r2SCAN-D4//ωB97X-D3(BJ) gives the dissociative attachment process e + SnCl3(OAc) → Cl⁻ + SnCl2(OAc) in the gas phase (remark: not checked against measurements) a thermochemical threshold Eth(0 K) of -0.13 eV.

ωB97M-V//ωB97X-D3(BJ) predicts that dissociative ionization of gaseous C3F3 into CFCCF + F⁺ + 2 e⁻ by electron impact (parent molecule: trifluoropropargyl radical) (remark: not checked against measurements; a ground state's spin is unsure) has a thermochemical threshold Eth(0 K) of 22.05 eV.

ωB97M-V//ωB97X-D3(BJ) predicts that the gas-phase dissociative ionization e⁻ + Sn(NEtMe) → Sn⁺ + NEtMe + 2 e⁻ (remark: not checked against measurements) has a thermochemical threshold Eth(0 K) of 9.47 eV.

ωB97M-V//ωB97X-D3(BJ) predicts that the gas-phase dissociative electron attachment e⁻ + AlF(OH) → Al(OH) + F⁻ (remark: not checked against measurements) has a thermochemical threshold Eth(0 K) of 1.08 eV.

r2SCAN-D4//ωB97X-D3(BJ) predicts that the gas-phase dissociative electron attachment e⁻ + Si(SiMe3)F3 → Si(SiMe3)F2⁻ + F (remark: not checked against measurements) has a thermochemical threshold Eth(0 K) of 5.34 eV.

r2SCAN-D4//ωB97X-D3(BJ) gives the gas-phase dissociative electron attachment e⁻ + Si(tBu)Cl2 → Si(tBu)Cl + Cl⁻ (remark: not checked against measurements) a thermochemical threshold Eth(0 K) of 0.19 eV.

ωB97M-V//ωB97X-D3(BJ) predicts that the gas-phase dissociative electron attachment e⁻ + Hf(MeCp)Me → Hf(MeCp) + CH3⁻ (remark: not checked against measurements; spin-contaminated) has a thermochemical threshold Eth(0 K) of 3.08 eV.

CCSD(T)//ωB97X-D3(BJ) gives the gas-phase dissociative electron attachment e⁻ + Te(SMe)2 → Te(SMe) + SMe⁻ (remark: not checked against measurements) a thermochemical threshold Eth(0 K) of 0.31 eV.

B2GP-PLYP-D3(BJ)//ωB97X-D3(BJ) predicts that the Cl⁻ + SiCl3SiCl2SiCl2⁺ (rearranged) ion-pair channel of gas-phase Si3Cl8 under electron impact (parent molecule: octachlorotrisilane) (remark: not checked against measurements) has a thermochemical threshold Eth(0 K) of 7.93 eV.

B2GP-PLYP-D3(BJ)//ωB97X-D3(BJ) predicts that the gas-phase dissociative electron attachment e⁻ + AsI2 → AsI + I⁻ (remark: not checked against measurements) has a thermochemical threshold Eth(0 K) of -0.93 eV.

CCSD(T)//ωB97X-D3(BJ) gives the dipolar dissociation (DD) channel e⁻ + HfH2F → H⁻ + [HfHF]⁺ + e⁻ (gas phase) (remark: not checked against measurements; a structure keeps a stray imaginary mode) a thermochemical threshold Eth(0 K) of 9.65 eV.

r2SCAN-D4//ωB97X-D3(BJ) predicts that the gas-phase dissociative ionization e⁻ + Zr(NMe2)2 → Zr(NMe2) + NMe2⁺ + 2 e⁻ (remark: not checked against measurements; a ground state's spin is unsure; the ion is taken intact, though it has a lower isomer) has a thermochemical threshold Eth(0 K) of 12.44 eV.

CCSD(T)//ωB97X-D3(BJ) predicts that the dipolar dissociation (DD) channel e⁻ + SiCl2(NCO) → Cl⁻ + [SiCl(NCO)]⁺ + e⁻ (gas phase) (remark: not checked against measurements) has a thermochemical threshold Eth(0 K) of 8.67 eV.

PBE0-D3(BJ)//ωB97X-D3(BJ) gives the gas-phase dissociative electron attachment e⁻ + HfEt(NMe2) → Hf(NMe2) + C2H5⁻ (remark: not checked against measurements; the spin-orbit correction may lower a closed shell slightly too much) a thermochemical threshold Eth(0 K) of 3.11 eV.

ωB97M-V//ωB97X-D3(BJ) predicts that the gas-phase dissociative ionization e⁻ + ZrCl3(StBu) → ZrCl2(StBu)⁺ + Cl + 2 e⁻ (remark: not checked against measurements) has a thermochemical threshold Eth(0 K) of 11.58 eV.

r2SCAN-D4//ωB97X-D3(BJ) gives the gas-phase dissociative ionization e⁻ + SiF4(py) → SiF4 + pyridine⁺ + 2 e⁻ (py: pyridine) (remark: not checked against measurements) a thermochemical threshold Eth(0 K) of 9.25 eV.